DFT results

[r2SCAN meta-GGA] Al₄Co₂Mn (R-3m): elastic shear modulus = 92 GPa, tensile modulus = 227 GPa
[GW (G0W0 from r²SCAN)] calcite-type BGaO₃, start: r²SCAN: calculated E_gap = 7.26 eV
[r2SCAN meta-GGA] La12Ni6Ga (Im-3): magnetic moment per atom = 0.00 μB per atom
[HSE06 hybrid DFT] orthorhombic Sr2Si (Pnma): magnetic moment per atom = 0.00 μB per atom
[r2SCAN meta-GGA] CrRh₆Zn₅ (Cmmm): largest local moment = 2.57 μB, magnetisation μ_0M = 0.17 T, abs(P(E_F)) = 22 %, energy by which FM order is favored over the best competing order = 9 meV per magnetic atom
[r2SCAN meta-GGA] ZnTi6N4 (P63/mmc) (remark: the magnetic order is undecided): magnetic moment per atom = 0.05 μB per atom
[r2SCAN meta-GGA] ordered ScTe₀.₅S₀.₅ (R3m): volume = 21.1 Å³ per atom
[DFT (PBEsol)] PdSn₃Sr (I4mm): elastic shear modulus = 19 GPa, tensile modulus = 52.2 GPa
[r2SCAN meta-GGA] Hf3Nb2Ga3 (P63/mcm), (0001) surface: surface energy = 2.28 J/m²
[r2SCAN meta-GGA] Mo₂V₇W₂(112) slab (C2/m): E_vac − E_F = 4.69 eV
[r2SCAN meta-GGA] CoGa₃ (P4₂/mnm): bulk elastic modulus = 114 GPa
[HSE06+D3] chalcopyrite CdSiAs2 (I-42d): magnetic moment per atom = 0.00 μB per atom